compound, space group, case, functional, result
Zn2GeO4, I-42d, H interstitial, the study of a defect in DD-RSH-CAM (with r²SCAN's lattice and size correction), "defect's donor level by DD-RSH-CAM, below the conduction-band bottom 0.27 eV; defect's acceptor level by DD-RSH-CAM, above the valence-band top 5.56 eV; defect's deepest level by DD-RSH-CAM, from the nearer band edge 0.27 eV; formation energy of interstitial H⁺ at the valence-band top, from H2 gas, by DD-RSH-CAM -3.57 eV"
chalcopyrite GaLiTe2, I-42d, H interstitial, the study of a defect in DD-RSH-CAM (with r²SCAN's lattice and size correction), "defect's donor level by DD-RSH-CAM, below the conduction-band bottom 1.42 eV; defect's acceptor level by DD-RSH-CAM, above the valence-band top 1.48 eV; defect's deepest level by DD-RSH-CAM, from the nearer band edge 1.42 eV; formation energy of interstitial H⁺ at the valence-band top, from H2 gas, by DD-RSH-CAM 0.59 eV"
GaZn2AgTe4, I-42m, H interstitial, the study of a defect in DD-RSH-CAM (with r²SCAN's lattice and size correction), "defect's donor level by DD-RSH-CAM, below the conduction-band bottom 0.96 eV; defect's acceptor level by DD-RSH-CAM, above the valence-band top 1.11 eV; defect's deepest level by DD-RSH-CAM, from the nearer band edge 0.96 eV; formation energy of interstitial H⁺ at the valence-band top, from H2 gas, by DD-RSH-CAM 0.96 eV"
Hf2Pb2BaS7, Cmc21, S vacancy defect, the study of a defect in DD-RSH-CAM (with r²SCAN's lattice and size correction), "defect's donor level by DD-RSH-CAM, below the conduction-band bottom 0.24 eV; defect's deepest level by DD-RSH-CAM, from the nearer band edge 0.24 eV"